CuNi4La in Cmmm, orthorhombic | r2SCAN meta-GGA | n(Cu 3d) per atom summed over filled states 9.7 | DOS-weighted average of E − EF over occupied Cu 3d states -3.07 eV
LiNdSn in P63mc | r2SCAN meta-GGA | n(Nd 5d) per atom summed over filled states 2.1 | DOS-weighted average of E − EF over occupied Nd 5d states -1.61 eV | n(Sn 5s) per atom summed over filled states 1.4 | DOS-weighted average of E − EF over occupied Sn 5s states -6.96 eV | n(Sn 5p) per atom summed over filled states 3.4 | DOS-weighted average of E − EF over occupied Sn 5p states -1.52 eV
TiTa3Ir4 in P4/mmm | r2SCAN meta-GGA | n(Ti 3d) per atom summed over filled states 2.8 | DOS-weighted average of E − EF over occupied Ti 3d states -3.08 eV | n(Ta 5d) per atom summed over filled states 3.9 | DOS-weighted average of E − EF over occupied Ta 5d states -2.94 eV | n(Ir 5d) per atom summed over filled states 7.9 | DOS-weighted average of E − EF over occupied Ir 5d states -3.54 eV
In5Ag6La3 in Immm, orthorhombic | r2SCAN meta-GGA | n(In 5s) per atom summed over filled states 1.2 | DOS-weighted average of E − EF over occupied In 5s states -5.87 eV | n(In 5p) per atom summed over filled states 2.4 | DOS-weighted average of E − EF over occupied In 5p states -2.26 eV
PuYK2O6 in Fm-3m, cubic | r²SCAN+U | n(Pu 5f) per atom summed over filled states 4.7 | occupied Pu 5f band centre relative to the VBM -1.74 eV | n(O 2p) per atom summed over filled states 4.7 | occupied O 2p band centre relative to the VBM -1.69 eV
SbAsP2 in Cm, monoclinic | r²SCAN+rVV10 | n(As 4p) per atom summed over filled states 3.2 | occupied As 4p band centre relative to the VBM -3.86 eV | n(P 3p) per atom summed over filled states 3.4 | occupied P 3p band centre relative to the VBM -4.21 eV
Ga2PdTm in Cmcm, orthorhombic | r2SCAN meta-GGA | n(Tm 5d) per atom summed over filled states 2.1 | DOS-weighted average of E − EF over occupied Tm 5d states -2.68 eV | n(Pd 4d) per atom summed over filled states 9.2 | DOS-weighted average of E − EF over occupied Pd 4d states -3.65 eV | n(Ga 4s) per atom summed over filled states 1.0 | DOS-weighted average of E − EF over occupied Ga 4s states -6.81 eV
Pb3Zr5S in P63/mcm, hexagonal | r2SCAN meta-GGA | n(Zr 4d) per atom summed over filled states 3.1 | DOS-weighted average of E − EF over occupied Zr 4d states -2.07 eV | n(Pb 6s) per atom summed over filled states 1.4 | DOS-weighted average of E − EF over occupied Pb 6s states -9.46 eV | n(Pb 6p) per atom summed over filled states 3.0 | DOS-weighted average of E − EF over occupied Pb 6p states -2.80 eV